Calculated properties

* Hf4TiC5 (R-3m): DFT-HSE06 E_f -1.0 eV/atom
* C4MoTi2V (C2/m, no. 12): DFT-PBEsol E_f -0.6 eV/atom
* Bi4CuPd3Sr2 (P-4m2, no. 115): LDA+SOC (remark: doubtful: it includes the strain energy of another functional's geometry) E_f -0.5 eV/atom
* Rh4PdSi2 (R-3m): AM05 (remark: doubtful: it includes the strain energy of another functional's geometry) E_f -0.5 eV/atom
* CuK2 (P6/mmm, no. 191): DFT-r2SCAN E_f 0.5 eV/atom
* Ru3Zn (Imm2, no. 44): rMS-RPBEl (remark: doubtful: it includes the strain energy of another functional's geometry) E_f 0.1 eV/atom
* CCr2Sr4 (I4_1/amd, no. 141): SevenNet-l3i5 (machine-learned potential) (remark: not the ground state) E_f 0.7 eV/atom
* Au2ScSn (R-3m, no. 166): DFT-PBEsol E_f -0.6 eV/atom